Formula & Case & Method & Remark & ∫(ρ↑ − ρ↓) dV over the atom's Voronoi cell [electrons] \\
\hline
diamond cubic silicon & (Au_{Si} + C_{i}) complex, charge 0, spin 3/2, about Cs symmetry, nucleus: Si with 1 C at 1.83 Å, 3 Si at 2.32 to 2.50 Å and 1 Au at 2.48 Å, 1.83 Å from the atom with the most spin & r2SCAN on HSE06 geometries & a state with opposed spins is lower; the ground state is unsure & 0.138 \\
4H-silicon carbide & (B_{C} + F_{C}) complex, 4H polytype, charge +1, spin 1/2, on the quasi-cubic site of C and the quasi-cubic site of C, about C1 symmetry, nucleus: Si with 4 C at 1.87 to 1.89 Å, 2.91 Å from the atom with the most spin & r2SCAN on HSE06 geometries & this charge is never the stable one & 0.018 \\